Computed values

Task: estimate the DFT (PBEsol) result for the Fe-Co-Ni compound Fe3Co2Ni (P3m1, No. 156) (remark: not the ground state).
Answer: volume per atom 10.4 Å^3/atom

Task: estimate the MACE-MPA-0 (machine-learned potential) result for Cu6BiSbTe8 (Amm2, No. 38).
Answer: volume per atom 29.2 Å^3/atom